Simulation summary

At the r2SCAN+rVV10 level, Im-3m Fe(100) on Pn-3m SiC2N4(100) shows a shortest interatomic distance across the interface of 1.89 Å and an interface dipole Δ of -2.56 eV. At the r2SCAN+rVV10 level, a NaCl-type ThP (100)/hexagonal Li3As (10-11) stack shows a shortest interatomic distance across the interface of 2.51 Å and an interface dipole Δ of 0.88 eV. According to r2SCAN+rVV10, a tetragonal ZnSiAs2 (100)/tetragonal ZnGeAs2 (100) stack, lattice match 3 has a shortest interatomic distance across the interface of 2.39 Å. At the r2SCAN+rVV10 level, a wurtzite-stannite Cu2MgSiS4 (010)/post-perovskite CaPtO3 (010) stack shows a shortest interatomic distance across the interface of 2.05 Å. According to r2SCAN+rVV10, P63/mcm Zr5Si3(10-10) on Pnma PrScO3(100) has a shortest interatomic distance across the interface of 2.03 Å and an interface dipole Δ of 0.57 eV. At the r2SCAN+rVV10 level, a tetragonal TiAl3 (001)/α-BaCu2Se2 (100) stack shows a shortest interatomic distance across the interface of 2.33 Å and an interface dipole Δ of -0.21 eV. At the r2SCAN+rVV10 level, a cubic PtAl (100)/cubic Sc4C3 (100) stack shows a shortest interatomic distance across the interface of 2.04 Å. At the r2SCAN+rVV10 level, a hexagonal close-packed Lu (0001)/C-type Dy2O3 (110) stack shows a shortest interatomic distance across the interface of 2.07 Å and an interface dipole Δ of 2.38 eV. According to r2SCAN+rVV10, Pm-3m ScPt(110) on I41/amd ZrSiO4(110) has a shortest interatomic distance across the interface of 2.04 Å and an interface dipole Δ of -0.70 eV. At the r2SCAN+rVV10 level, a L12 VRh3 (100)/orthorhombic Ba2PdF6 (100) stack shows a shortest interatomic distance across the interface of 1.89 Å and an interface dipole Δ of 0.29 eV. At the r2SCAN+rVV10 level, P63/mmc Pm(0001) on Fm-3m MgS(100) shows a shortest interatomic distance across the interface of 2.80 Å and an interface dipole Δ of 0.89 eV. According to r2SCAN+rVV10, a cubic TaN (100)/orthorhombic Ca2Si (100) stack has a shortest interatomic distance across the interface of 2.35 Å and an interface dipole Δ of 0.91 eV. At the r2SCAN+rVV10 level, a cubic SrTiO3 (100)/monoclinic HfS3 (001) stack shows a shortest interatomic distance across the interface of 3.09 Å. At the r2SCAN+rVV10 level, a cubic C (100)/rock-salt NiO (100) stack shows a shortest interatomic distance across the interface of 1.43 Å. At the r2SCAN+rVV10 level, P-6m2 MoP(10-10) on R-3 BaSnF6(10-10) shows a shortest interatomic distance across the interface of 3.08 Å and an interface dipole Δ of -0.03 eV. At the r2SCAN+rVV10 level, P6/mmm ScB2(0001) on P63mc CdSe(10-10) shows a shortest interatomic distance across the interface of 2.70 Å and an interface dipole Δ of -0.33 eV. According to r2SCAN+rVV10, a face-centered cubic Pt (111)/SnSe (100) [Pnma] stack has a shortest interatomic distance across the interface of 2.57 Å and an interface dipole Δ of 1.65 eV. At the r2SCAN+rVV10 level, a tetragonal HgCdTe2 (001) [zincblende (100)]/chalcopyrite-type ZnSnSb2 (100) stack shows a shortest interatomic distance across the interface of 2.71 Å. At the r2SCAN+rVV10 level, a B2 NdCd (110)/trigonal SrZn2As2 (0001) stack shows a shortest interatomic distance across the interface of 2.63 Å and an interface dipole Δ of -0.99 eV. At the r2SCAN+rVV10 level, a rhombohedral PdCoO2 (01-12)/4H-CdBr2 (0001) [4H polytype] stack shows a shortest interatomic distance across the interface of 2.91 Å and an interface dipole Δ of 0.35 eV. At the r2SCAN+rVV10 level, a hexagonal Tc (10-10)/cubic PbS (100) stack shows a shortest interatomic distance across the interface of 2.30 Å and an interface dipole Δ of 0.40 eV. According to r2SCAN+rVV10, a tetragonal NbO2 (100)/cubic C (110) stack has a shortest interatomic distance across the interface of 1.42 Å. At the r2SCAN+rVV10 level, a tetragonal CoSn2 (100)/6H SiC (0001)B stack shows a shortest interatomic distance across the interface of 2.16 Å and an interface dipole Δ of -0.20 eV. According to r2SCAN+rVV10, a cubic ZrN (100)/rhombohedral FeBO3 (10-14) stack has a shortest interatomic distance across the interface of 2.04 Å and an interface dipole Δ of -3.51 eV.